Computed values

Au3Rb2 (No. 71) was studied in r²SCAN, where its solar absorptance αs (flat surface) equals 57 %, its plasmonic quality factor −ε1/ε2 at 555 nm equals 0.00, its 555 nm reflectivity equals 36 %, its daylight transmittance at a film thickness of 10 nm equals 43 % and its difference in reflectivity between polarization directions at a wavelength of 555 nm equals 37 points.

Within r2SCAN+rVV10, from the optical spectrum, Sn2CuBa (No. 63) is found to have a free-carrier plasma frequency ωp of 4.20 eV.

Na4Hf3F15 (R-3) was studied in r²SCAN, where its cell volume per atom equals 12 A^3/atom.

Lu2RbF7 (No. 66) was studied in r²SCAN, where its cell volume per atom equals 16 A^3/atom.

Within r²SCAN, Al2GaZnSb4 (No. 121) is found to have a computed band gap of 0.0 eV.

Within r2SCAN, averaged at 300 K, CdGeO3 ilmenite (R-3) is found to have an average hole effective mass of 3.03 m₀.

Within HSE06, NbBaO2N (No. 99) is found to have a computed minimum vertical gap between the valence and conduction bands of 2.80 eV.

Within r²SCAN, InSe (I4/mcm) is found to have an E_f of -0.6 eV atom⁻¹. As measured, InSe (phase not stated) has a formation enthalpy of -118 kJ/mol (powder, 298.15 K, uncertainty 13 kJ/mol, auxiliary data not documented, oxygen combustion calorimetry).